Simulation summary

cubic Ag3InTiTe4 (space group P-43m, no. 215) by r2SCAN+rVV10 (remark: has imaginary modes) => maximum imaginary frequency in the phonon spectrum (given as negative) -17 cm^-1, highest lattice vibrational frequency 271 cm^-1, highest zone-center longitudinal optical phonon frequency 267 cm^-1
triclinic BaCo(CO3)2 (space group P-1, no. 2) by r2SCAN+U (remark: has imaginary modes) => maximum imaginary frequency in the phonon spectrum (given as negative) -46 cm^-1, highest lattice vibrational frequency 1550 cm^-1, highest zone-center longitudinal optical phonon frequency 1550 cm^-1
orthorhombic Cu3SnF8 (space group C222, no. 21) by r²SCAN (remark: has imaginary modes) => maximum imaginary frequency in the phonon spectrum (given as negative) -106 cm^-1
orthorhombic YGaTe3 (space group Ama2, no. 40) by r2SCAN+rVV10 (remark: has imaginary modes) => maximum imaginary frequency in the phonon spectrum (given as negative) -10 cm^-1, highest lattice vibrational frequency 234 cm^-1, highest zone-center longitudinal optical phonon frequency 234 cm^-1
trigonal BaCo2F6 (space group P-31m, no. 162) by r2SCAN+U (remark: has imaginary modes) => maximum imaginary frequency in the phonon spectrum (given as negative) -16 cm^-1, highest lattice vibrational frequency 459 cm^-1, highest zone-center longitudinal optical phonon frequency 459 cm^-1
Hf2Co (space group Fd-3m) by r²SCAN (remark: has imaginary modes) => maximum imaginary frequency in the phonon spectrum (given as negative) -41 cm^-1, highest lattice vibrational frequency 202 cm^-1
MgTiN2 (space group I41/amd) by r²SCAN (remark: has imaginary modes) => maximum imaginary frequency in the phonon spectrum (given as negative) -163 cm^-1
orthorhombic BiTi8O7 (space group Cmmm, no. 65) by r²SCAN (remark: has imaginary modes) => maximum imaginary frequency in the phonon spectrum (given as negative) -12 cm^-1